Simulation summary

Within r2SCAN linear response, Fe$_7$Sn [Im$\bar{3}$m] (transition: Curie) is found to have a mean-field Curie temperature by linear response of 2250 K, a Curie-Weiss temperature by linear response of 2245 K and a magnon bandwidth by linear response of 898 meV.